Computed values

At the r²SCAN+D3(BJ) level, ZrTeHI [R3m, no. 160] shows a hole effective mass m_h* harmonically averaged over directions of 0.629 m0, a Hill-averaged shear modulus G_H of 23.13 GPa, a Hill-averaged Young's modulus of 57.25 GPa, an elastic stiffness constant C11 of 122.5 GPa and an elastic stiffness constant C12 of 32.67 GPa.

According to r2SCAN, Ta₃Ni₄ [I4/mmm, no. 139] has a ΔE_f of -0.27 eV/atom.

At the Stillinger-Weber (force field) level, Cd₂Zn₄Se₃Te₃ [P3m1, no. 156] shows a B_0 of 59 GPa.

At the MACE-MPA-0 (machine-learned potential) level, HfSnMo2O10 [P-1] (remark: without LO-TO splitting) shows a highest phonon wavenumber at q = 0 (without LO–TO splitting) of 906 1/cm.

At the PBEsol level, Bi2FeAlO6 [P4/mmm] shows a density of states within about 0.2 eV of the Fermi energy of 0.355 states/eV per atom, a spin polarization P close to the Fermi level of -75.92 % and a largest local spin magnetic moment μ_spin of 1.145 Bohr magnetons.

At the TM level, Ti₃MoAl₂ [P4/mmm, no. 123] (P = 2 GPa) shows a density of states within about 0.2 eV of the Fermi energy of 0.659 states/eV per atom.

At the r²SCAN+D3(BJ) level, Sr₄GeSeBr₂ [P2/m, no. 10] shows a calculated bandgap energy of 0.20 eV.

At the DD-RSH-CAM level, C₅As₄ [R3c, no. 161] shows a calculated lowest direct bandgap of 3.121 eV.

According to PBEsol, Nd2FeIrO6 [P4/mmm] has a density of states within about 0.2 eV of the Fermi energy of 1.871 states/eV per atom, a spin polarization P close to the Fermi level of 59.10 % and a largest local spin magnetic moment μ_spin of 3.096 Bohr magnetons.

At the HSE06 level, ScCuTe2 [R-3m] shows a calculated bandgap energy of 0.77 eV.

At the r2SCAN level, layered perovskite strontium pyroniobate [Cmc2₁, no. 36] shows a longest O–neighbour distance in the first coordination sphere of 2.276 angstrom.

According to PET-OMat-S (machine-learned potential), Mo₆AlSi [P4/mmm, no. 123] (at the lattice parameters of Fe₆AlSi) has a B_0 of 576 GPa.